Calculated properties

Within r2SCAN meta-GGA, an O atom (bonded to 4 Zn; to 1 In and 3 Zn without the defect; 2.72 Å from the defect) at interstitial H (charge -1; as a hydroxyl; nearest metals Zn at 2.5 Å, Zn at 2.6 Å, Zn at 2.7 Å, Zn at 2.8 Å and Zn at 2.9 Å) in amorphous indium-zinc oxide (1:2 In:Zn) (remark: such values missed their lab check; a learned potential made the glass; it may ionize in a larger cell; metals trap two of the electrons, and in HSE06 such forms are almost never as stable as charge +1; includes a lasting rearrangement of the glass; the sign means little, as η is near 1) is found to have an electric quadrupole coupling constant C_Q of the O-17 nucleus of 3.35 MHz and a quadrupolar asymmetry parameter ηQ of 0.91.
Zn_Si near the a-SiO2/a-InGaZnO4 interface (distance to interface 1 = 5.3 Å, in a-SiO2, O coordination number 4) was studied in HSE06 hybrid DFT (remark: one site in one model; a metastable level; this method missed its lab check), where its ε(-1/-2) − E_VBM, a-InGaZnO4 equals 2.50 eV, its separation between the amorphous InGaZnO4 conduction-band edge and the -1/-2 trap level, EC − Et equals 0.13 eV, its ε(-1/-2) − E_VBM, a-SiO2 equals 3.23 eV and its separation between the amorphous SiO2 conduction-band edge and the -1/-2 trap level, EC − Et equals 4.25 eV.
Within HSE06 on r2SCAN geometries, an In atom (bonded to 4 O; to 5 O without the defect; 2.46 Å from the defect) at an O vacancy with one H 3.3 Å away (charge -1; as H on metal; the missing O was bonded to 3 In and 1 Zn; the metals nearest to the vacant site are In at 1.7 Å, In at 2.1 Å, In at 2.5 Å, In at 2.7 Å and Zn at 3.7 Å) in amorphous In-Ga-Zn oxide (In:Ga:Zn = 3:1:2) (remark: such values missed their lab check, which had only other elements; a learned potential made the glass; it may ionize in a larger cell; metals trap two of the electrons, and in HSE06 such forms are almost never as stable as charge +1) is found to have a ¹¹⁵In NMR quadrupolar coupling parameter C_Q of -311 MHz.
Si-terminated C49-TiSi2(021) (axes a < c < b) under thermal ALD of TiSi2 with TiI4, SiHCl3 and H2 pulses in that sequence (doses: 10 Pa for 2 s then 100 Pa for 10 s then 100 Pa for 10 s, with 5 s purges) was studied in a mean-field microkinetic model on optB88-vdW//rev-vdW-DF2 (worse than guessing on published processes) (remark: this model missed its lab check; some by-products' volatility is assumed; saturation is unsure, as dense layers rebuild the surface; no growth of TiSi2; that may be false, as this functional puts deposition too far uphill), where its net Si growth per cycle at 200 °C equals -0.026 atoms/nm², its net Ti growth per cycle at 200 °C equals -0.013 atoms/nm², its net Si growth per cycle at 300 °C equals -0.17 atoms/nm² and its net Ti growth per cycle at 300 °C equals -0.087 atoms/nm².
a single Mn adatom at a densely packed step edge of Pt(100) was studied in transition-state theory on PBEsol with r2SCAN+rVV10's prefactor (remark: the same calculation in r2SCAN+rVV10 missed its lab check on barriers; the prefactor is assumed, and may be tenfold off), where its frequency per pathway of exchange descent at the step edge at 25 °C equals 0.0011 s⁻¹, its frequency per pathway of exchange descent at the step edge at 100 °C equals 1.5 s⁻¹, its frequency per pathway of exchange descent at the step edge at 250 °C equals 5400 s⁻¹ and its frequency per pathway of exchange descent at the step edge at 400 °C equals 510000 s⁻¹.
a 2-atom Bi cluster on bare MgO(100) (lowest flat-lying form) was studied in r2SCAN+rVV10, where its closest Bi···Bi contact within the cluster equals 2.66 Å, its min. distance to a surface oxygen atom equals 2.66 Å, its overall charge state of the cluster from Bader charge analysis equals -0.08 e, its cluster net spin magnetic moment from Hirshfeld analysis equals 0.0 μ_B and its cluster/support interaction energy with the isolated cluster kept at its adsorbed geometry (positive for attraction) equals 0.66 eV.
Si on Al's site next to Te on As's site in zinc-blende AlAs [F-43m] (charge 0, C3v symmetry) was studied in PBEsol at r2SCAN's lattice, where its average Si–As bond length (3 bonds of the defect Si, 64-site supercell, single k-point) equals 2.411 Å.
Within G0W0@ωB97X-D3(BJ)//ωB97X-D3(BJ), gaseous MoCp2(NH2)2 (name: diamidobis(cyclopentadienyl)molybdenum) (remark: not checked against measurements) is found to have an IE of occupied level 1, numbered from the top with degenerate levels merged of 6.3 eV, an IE of occupied level 2, numbered from the top with degenerate levels merged of 7.3 eV, an IE of occupied level 3, numbered from the top with degenerate levels merged of 9.0 eV, an IE of occupied level 4, numbered from the top with degenerate levels merged of 9.7 eV, an IE of occupied level 5, numbered from the top with degenerate levels merged of 9.8 eV and an IE of occupied level 6, numbered from the top with degenerate levels merged of 10.1 eV.
Within rev-vdW-DF2, the reaction H2O* + O* → 2 OH* on Al/Co-terminated CoAl(110) precovered with 6.6 AlCl per nm² (in-plane cell area 0.91 nm²) (remark: this method missed its lab check on clean surfaces' barriers) is found to have an activation energy of the reverse reaction from the separately adsorbed products of 0.54 eV and a transition-state energy relative to that on the clean surface, both referenced to the gas phase of 0.50 eV.
Within DD-r2SCAN, a Ga-for-Si substitution next to the H interstitial in zinc-blende Si0.5Ge0.5 [F-43m] (alloy with ordered site occupancy, spin-only moment 1 μ_B at charge state -1, 0 μ_B at charge state -2, higher-energy metastable configuration at charge state -1) (remark: one charge is never the lowest (negative U); the pair isn't bound at some charges; depends on the cell's size; such barriers missed their lab check, and real ones can be far lower) is found to have a classical thermal barrier for electron capture from the 1D configuration-coordinate model, starting charge state -1 of 0.56 eV, a ΔEb for e⁻ capture (Marcus), initial charge state -1 of 0.73 eV and a Marcus barrier for hole capture in charge state -2 of 0.33 eV.
Within r2SCAN meta-GGA, a Ga atom (with a share of the trapped electrons; neighbours O at 1.89, 1.91 and 2.03 Å; nearest metal Ga at 2.44 Å; 2.77 Å from the defect) at interstitial H (charge -1; as a hydroxyl; nearest metals Ga at 2.2 Å, In at 2.6 Å, Ga at 2.8 Å, Ga at 2.8 Å and Ga at 3.1 Å) in amorphous indium-gallium oxide (1:5 In:Ga) (remark: not checked against measurements; a learned potential made the glass; metals trap two of the electrons, and in HSE06 such forms are almost never as stable as charge +1; includes a lasting rearrangement of the glass; without the cell's charged background, about 0.2 eV higher per unit of positive charge; with the core hole its sign may differ) is found to have an initial-state Ga 1s binding energy relative to the average for gallium in the defect-free film of -0.02 eV and a Ga 1s binding energy shift in the initial-state approximation, relative to the same atom without the defect of -0.17 eV.
Within optB88-vdW//rev-vdW-DF2, HCOOH* → HCOO* + H* on Ru(0001) at a DMPD precoverage of 1.3 nm⁻² (1.59 nm² cell, dmpd: 2,4-dimethylpentadienyl) (remark: the same calculation in rev-vdW-DF2 missed its lab check on clean surfaces' barriers; the clean surface's cell may differ in width) is found to have a transition-state energy relative to that on the clean surface, both referenced to the gas phase of -0.17 eV.
Within RPBE on r2SCAN geometries, In in solid solution in pentatitanium trisilicide [P63/mcm] (Δμi ≤ 0 and vacancy E_f ≥ 0 as the only bounds on the rich limits, no limits from other compounds) (remark: not checked against measurements; this route is in doubt) is found to have an equilibrium activation energy for diffusion by the interstitial mechanism, relative to its most stable site (Ti-rich limit) of 3.81 eV and an equilibrium activation energy for diffusion by the interstitial mechanism, relative to its most stable site (Si-rich limit) of 3.43 eV.
Within binary-encounter-Bethe (BEB) theory on G0W0 levels//ωB97X-D3(BJ), gaseous Ni(EtCp) (name: (ethylcyclopentadienyl)nickel) (remark: not checked against measurements) is found to have a total electron-impact ionization cross section at 50 eV of 21.2 Å², a total electron-impact ionization cross section at 70 eV of 22.6 Å², a total electron-impact ionization cross section at 100 eV of 22.3 Å², a total electron-impact ionization cross section at 200 eV of 18.5 Å², a total electron-impact ionization cross section at 500 eV of 11.5 Å² and a total electron-impact ionization cross section at 1000 eV of 7.15 Å².
The reaction O-SnI3* + H2O → O-SnI2(OH)* + HI (co-reactant's ligand exchange; following O-H* + SnI4 → O-SnI3* + HI; the grafted Sn is bonded to one O and one OH of the surface) on hydroxylated rutile SnO2(110), with 4.7 terminal OH and 4.7 bridging OH per nm² (1.29 nm² cell) was studied in transition-state theory on r2SCAN+rVV10 (remark: this method missed its lab check on barriers; sensitive to the slab's thickness; the products lie above the transition state; the saddle may be that of another motion), where its base-10 logarithm of the forward reaction rate constant (s⁻¹) from the adsorbed complex at 300 °C equals 4.6 and its base-10 logarithm of the forward reaction rate constant (s⁻¹) from the adsorbed complex at 400 °C equals 6.0.
The etch step (*NH)2(*O)Si(OH) + HF(g) + NH3(g) → (*NH)2SiF(OH) + *OH + NH3(g) (HF breaking the Si-O back bond, with NH3 as the proton's relay) on NH2/OH/NH-terminated a-Si2N2O (1.7, 3.4 and 3.4 groups/nm², respectively) (at the silicon atom that originally has 1.62 and 1.66 Å Si-O bonds and 1.70 and 1.73 Å Si-N bonds, losing the 1.66 Å bond, 1.18 nm² per cell) was studied in rev-vdW-DF2//r2SCAN+rVV10 (remark: r2SCAN+rVV10 missed its lab check on barriers; a higher saddle may lie on the way; its edge-sharing tetrahedra may be unusually reactive; one patch of a glass that a learned potential made; one site of one small amorphous model; the surface is metastable, as it has a lower form), where its ΔE‡ measured from the separated reactants equals -0.38 eV and its reverse barrier from the adsorbed products equals 0.92 eV.
An O atom (bonded to 3 Ga; 3.04 Å from the defect) at an O vacancy (charge +2; the missing O was bonded to 3 Ga; nearest metals Ga at 1.9 Å, Ga at 2.1 Å, Ga at 2.4 Å, Ga at 3.3 Å and Ga at 3.3 Å) in amorphous In-Ga-Zn oxide (In:Ga:Zn = 1:3:2) was studied in r2SCAN meta-GGA (remark: such values missed their lab check; a learned potential made the glass; includes a lasting rearrangement of the glass), where its electric quadrupole coupling constant C_Q of the O-17 nucleus equals 4.76 MHz and its quadrupolar asymmetry parameter ηQ equals 0.57.
Within r2SCAN meta-GGA, an O atom (bonded to 2 Ga and 1 Zn; 2.91 Å from the defect) at interstitial H (charge -1; as H on metal; nearest metals Ga at 1.5 Å, Ga at 2.6 Å, Ga at 2.8 Å, Ga at 3.1 Å and Zn at 3.1 Å) in amorphous gallium-zinc oxide (2:1 Ga:Zn) (remark: not checked against measurements; a learned potential made the glass; usually not the lowest form at this charge; includes a lasting rearrangement of the glass; without the cell's charged background, about 0.2 eV higher per unit of positive charge; with the core hole its sign may differ) is found to have an initial-state O 1s binding energy relative to the average for oxygen in the defect-free film of 0.04 eV and an O 1s binding energy shift in the initial-state approximation, relative to the same atom without the defect of -0.18 eV.
a Pca2_1 ZrO2 (001) slab in vacuum (6 cation layers) (polar c axis, 1×2 cell, 2 OH⁻ on the P+ face and 2 H⁺ on the P− face, 2 Sm_Zr + 1 V_O per 53 Å² cell, Sm in the outermost cation layer of the P− face) was studied in r2SCAN on r2SCAN+rVV10 geometries (remark: not checked against measurements; sensitive to the arrangement of H), where its vacuum-level step change ΔΔE_vac (doped minus undoped, positive minus negative side of the polarisation) equals -0.07 eV.
Within r2SCAN with a full core hole, an O atom (neighbours In at 2.01 Å (which has 4 O), In at 2.07 Å (6 O), In at 2.10 Å (6 O)) in amorphous indium-zinc oxide (1:1 In:Zn) (sample 7, generated by quenching, no defect introduced, smeared by 1 eV, energy axis anchored to the peak position measured for ZnO) (remark: such values missed their lab check; a learned potential made the glass) is found to have an O K-edge XANES onset energy at σ = 0.25 Mb of 531.36 eV, an O K-edge absorption centroid position in the 528–548 eV window of 538.24 eV, a X-ray absorption peak energy Ep (O K edge, 1st of 4 peaks) of 533.7 eV, an O K-edge NEXAFS peak energy (2nd peak out of 4) of 537.0 eV, an energy position of peak 3 of 4 in the O K-edge absorption spectrum of 538.9 eV and an O K-edge NEXAFS peak position (4th of 4) of 544.3 eV.
the aqueous cleavage of the Si-O bond of Si(CH3)F2-OSiH3 (a cluster model of a low-k organosilicate) by HF (3 further explicit waters, etchant at 1 mol/L, associative path) was studied in B3LYP-D4/C-PCM (remark: this method missed its lab check), where its ΔG at 25 °C from the lower to the upper of the two points defining the ωB97M-V barrier equals 62.6 kJ mol⁻¹.
The reaction Mn(CH3CN)* + 2 Cl* → Mn vacancy + MnCl2(CH3CN)(g) at a top Mn atom (originally bonded to 5 Cl) on (10-14) MnCl2 (surface area of 1.58 nm² per cell) was studied in ωB97M-V//r2SCAN+rVV10 (remark: not checked against measurements), where its energy required for desorption of the etch product equals 3.07 eV.
Within PBEsol on HSE06 geometries, a Se-for-P substitution next to a vacancy on the In sublattice in zinc-blende indium phosphide [F-43m] (charge -1, spin 1/2, about Cs symmetry, nucleus: P with 3 In at 2.51 to 2.53 Å, 4.02 Å from the atom with the most spin, mean of 2 alike) (remark: the isotropic part lacks core polarization; in a test radical the isotropic part was over 25% off the all-electron value) is found to have an isotropic ³¹P hyperfine coupling constant of 63.2 MHz and an anisotropic part of the ³¹P hyperfine tensor, (A∥ − a_iso)/2 of 12.2 MHz.
the aqueous oxidation of the Si-Si bond of SiF3-SiH3 (a cluster model of silicon) by H2O2 with HF (3 further explicit waters, etchant at 1 mol/L, its parts already together, multistep oxidation) was studied in LC-ωPBE-D3(BJ)/SMD//B3LYP-D4 (remark: this method missed its lab check; the change with temperature is unreliable), where its log10 of the pseudo-first-order Eyring rate constant per bond in s⁻¹ at 80 °C and 1 mol/L preassociated etchant equals -0.7.
an N vacancy near the interface of Al2SiO5 on GaN(0001) (6.2 Å into the GaN from interface 2, the N face, (000-1), of GaN against Al2SiO5, at a site bonded to 4 Ga) was studied in TASK (remark: one site in one model; shallow levels aren't counted), where its stable charge state at the VBM of GaN equals 1 e and its stable charge state for the Fermi level at the GaN conduction band minimum equals -1 e.
gaseous SiMe2F2 (name: difluorodimethylsilane) was studied in binary-encounter-Bethe (BEB) theory on G0W0 levels//ωB97X-D3(BJ) (remark: not checked against measurements), where its ⟨σ_ion v⟩ for Maxwellian electrons at kT_e = 2 eV equals 7.2e-17 m³/s, its ⟨σ_ion v⟩ for Maxwellian electrons at kT_e = 3 eV equals 9.2e-16 m³/s, its ⟨σ_ion v⟩ for Maxwellian electrons at kT_e = 5 eV equals 8.5e-15 m³/s and its ⟨σ_ion v⟩ for Maxwellian electrons at kT_e = 10 eV equals 5.7e-14 m³/s.
Within rev-vdW-DF2, the reaction Mo(CH2CHCH2)Cp(CO)2* → Mo(CH2CHCH2)Cp(CO)* + CO* on Mo(110) precovered with 9.1 NH per nm² (in-plane cell area 1.75 nm²) (remark: this method missed its lab check on clean surfaces' barriers; the layer has a lower arrangement that the search missed) is found to have a forward activation barrier from the adsorbed reactant of 1.14 eV, a transition-state level on the energy profile, with the gas-phase reactant as zero of -1.89 eV and a transition-state energy relative to that on the clean surface, both referenced to the gas phase of 2.90 eV.
Within PBEsol ΔSCF on r2SCAN+rVV10 geometries, a surface Hf atom (bonded to 6 O, and to I of the adsorbate; 3.1 Å below the adsorbate-free surface's top heavy atom) beside intact adsorbed SiI4 on amorphous HfO2 with 6.7 OH groups/nm² (surface concentration Γ = 0.84 nm⁻²) (remark: its lab check passed, but had no case like this; one small patch, and a learned potential made the glass; its calibration, in a metal, may not carry over; at best metastable, as a reacted form is lower; less sure for a transition metal in a compound) is found to have a Hf 4f7/2 BE (vs. E_vac of the adsorbate-free surface, one-point calibration to experiment) of 20.54 eV.
Within r2SCAN+rVV10, the band of the O-H stretch of OH bonded to Hf (the highest in wavenumber of 3 such; one mode per cell) at the reacting site after the step O-HfCl(OH)2* + H2O → O-Hf(OH)3* + HCl (earlier: HfCl4 binds at O-H and loses Cl as HCl, then H2O replaces the grafted group's Cl with OH, releasing HCl (twice)) on α-cristobalite SiO2(101) with 4.9 single silanols per nm² (1.6 nm² cell) (remark: the product may have lower forms) is found to have an average length of the stretching bonds of 0.954 Å and a Cartesian force constant of the bonded pair projected onto the bond axis of 53.3 eV/Å².
Within r2SCAN+rVV10, polar orthorhombic HfO2 with Sn substituting for 6.25% of the cations ((001) film, +2% biaxial strain, Hf30Sn2O64 SQS cell, homogeneous polarization switching with polar and spacer layers interchanged) (remark: not checked against measurements; the path passes a structure below both polar states) is found to have a ferroelectric switching barrier of 11.7 meV per formula unit.
Within r2SCAN meta-GGA, Br bound to the Pt vacancy in platinum dialuminide [Fm-3m] (Br in 8-fold Al coordination) is found to have a Br LVM energy (lowest of 3 modes, fixed host) of 12 meV, a Br vibrational energy ħω (middle of three modes, frozen host lattice) of 12 meV and a highest Br vibrational frequency ħω in the rigid-lattice approximation of 12 meV.
Ag at the coincidence interface of Mo(110) with bcc Ta(110) (one solute atom per 0.63 nm², matched at 9:8 surface cells, rotated by 19.5°, Ta strained by 1.1% and 1.1%) was studied in r2SCAN meta-GGA (remark: not checked against measurements; an idealized interface, with no sites tried inside the Ta; an atom of the conductor has entered the other material), where its free-surface segregation energy in molybdenum, solute on the Mo fracture surface, referenced to a bulk substitutional site (negative if bound) equals -3.00 eV.